First-principles data

(11-20)-oriented rhombohedral InScO₃ surface [R3c], 8.1 Å film
functional: DFT-PBEsol
ionization energy: 6.62 eV

monoclinic Al₂AsSb [Cm]
functional: revPBE
hole mass (harmonic mean over directions): 0.197 m_e

trigonal TiTa₂ [P-3m1]
functional: DFT-PBEsol
density of states within about 0.2 eV of the Fermi level: 1.597 states/eV per atom

monoclinic Ga₆Al₂In₄As₃Sb₉ [Cm]
functional: PBE0
theoretical band gap: 1.22 eV

orthorhombic KNaTaNbO₆ [Pmmm]
functional: DFT-PBEsol
bulk modulus: 199 GPa

(0001)-oriented corundum-type In₂S₃ surface, 5.9 Å film
functional: DFT (LDA)
theoretical smallest direct gap: 1.190 eV
observed: bulk In2S3 (β, tetragonal, spinel type, I41/amd): smallest direct gap = 2.03 eV

(010)-oriented orthorhombic WVO₄ surface [Cmmm], 6.9 Å film
functional: DFT-PBE
work function: 5.22 eV

low quartz (SiO₂), (0001) face, 10.9 Å film
functional: PBE0@PBE
ionization energy: 10.13 eV
observed: SiO2 (amorphous): ionisation energy = 9.4 eV

HfSn₂S₅Se, P(S) center (site 3 of 5) in a sheet, 10% P
functional: DFT-PBEsol
height between the outermost atoms: 3.295 Å
mean distance from the doped site to its 3 nearest neighbours: 2.582 Å
change in area per atom: -0.487 %

Cd2ZnS2Se [I-4m2]
functional: DFT (r2SCAN)
lattice constant a: 4.080 Å
lattice constant c: 17.58 Å
density: 4.918 g/cm³
mean distance to the nearest neighbour: 2.474 Å
shortest distance between two atoms: 2.376 Å

TaWTe4 [P-6m2], neutral Ta-on-W antisite, 24-atom cell, from the pure elements
functional: SCAN
remark: doubtful: it includes the strain energy of another functional's geometry
formation energy: -0.87 eV

rhombohedral Na₆CuAgO₄ [R-3]
functional: MACE-MPA-0 (machine-learned potential)
shear modulus (Hill average): 11.14 GPa
Young's modulus (Hill average): 30.66 GPa
highest zone-centre vibration of the computed cell: 602.9 cm⁻¹
Poisson's ratio (Hill average): 0.376
longitudinal speed of sound in a polycrystal: 4.147 km/s
transverse speed of sound in a polycrystal: 1.846 km/s

(001)-oriented orthorhombic Ti₂CrSi₆ surface [C222], 6.4 Å film
functional: DFT-PBE
remark: doubtful
work function: 3.56 eV

orthorhombic Zr₂NbN₃ [Immm]
functional: DFT-PBE
volume: 11.7 Å³ per atom

monoclinic Sn₅C₄Ge [Cm], v(C)⁰ center (site 4 of 4), 30-atom cell, from the pure elements
functional: DFT (r2SCAN)
remark: doubtful: it includes the strain energy of another functional's geometry
formation energy: -0.16 eV

(110)-oriented cubic Ba₂YNbO₆ surface [Fm-3m], 11.9 Å film
functional: DFT-PBEsol
mean distance to the nearest neighbour: 2.145 Å
distance between the film's outermost nuclei: 11.25 Å
shortest distance between two atoms: 1.833 Å

(101)-oriented ThCr2Si2-type BaZn₂As₂ surface, 11.7 Å film
functional: DFT (r2SCAN)
remark: doubtful: it includes the strain energy of another functional's geometry
surface energy: 0.63 J/m²

monoclinic Ga₂LuScO₆ [Cm]
functional: MACE-MPA-0 (machine-learned potential)
formation energy: -2.80 eV per atom

beta-Ga₂O₃ [C2/m]
functional: DFT-PBEsol
mean distance from Ga to its 4 nearest neighbours: 1.907 Å

(001)-oriented orthorhombic LaMnSi₂ surface [Cmcm], 8.1 Å film
functional: DFT (r2SCAN)
remark: doubtful: it includes the strain energy of another functional's geometry
surface energy: 1.27 J/m²

triclinic Te₂Se₇ [P1], v(Se)⁰ center (site 5 of 7), 36-atom cell, Te-rich
functional: PBE+D3
formation energy: 1.18 eV

FeB-type TiSi [Pnma], neutral Si vacancy, 32-atom cell
functional: DFT-PBEsol
density of states within about 0.4 eV of the Fermi level: 0.557 states/eV per atom

(001)-oriented monoclinic Fe₂Co₂Ni surface [C2/m], 10.9 Å film
functional: DFT-PBE
magnetic moment: 1.90 μB per atom

wurtzite AlN [P63mc], S substituting for N, 1 in 18
functional: PBE+D3
remark: doubtful: it includes the strain energy of another functional's geometry
substitution energy: 4.15 eV

hexagonal SiGe [P6₃mc], In(Si) center (site 2 of 2), 1 in 16
functional: MACE-MPA-0 (machine-learned potential)
substitution energy: 0.84 eV

orthorhombic Ga₄PAs₂Sb [Pmm2]
functional: GFN1-xTB (tight binding)
transverse speed of sound in a polycrystal: 2.469 km/s
elastic Debye temperature: 281.3 K

tetragonal Au₂WS₄ [P-42m], sheet, 1 layer
functional: PBE+D3(BJ)
electron affinity: 3.91 eV

Zn2SeTe [P3m1]
functional: WC
bulk modulus: 63 GPa

Ru₂GeSi, (100) film, about 10 Å thick, with Pd for the outermost Ge
functional: HSEsol
work function: 4.57 eV

CoAuIn2Al2 [R-3m], (11-20) surface, 4.2 Å film
functional: DFT (r2SCAN)
work function: 4.14 eV

Mo₃AlC₂ MAX phase
functional: DFT (r2SCAN)
lattice constant a: 3.049 Å
lattice constant c: 18.51 Å

Mg2CdHgTe4 [Pm], neutral Mg vacancy (site 2 of 2), 32-atom cell
functional: DFT-PBEsol
remark: doubtful: the moment doesn't fit the electron count, so bands are partly filled on this k-mesh
net spin moment of the cell: 0.710 μB
largest spin moment on one atom: 0.047 μB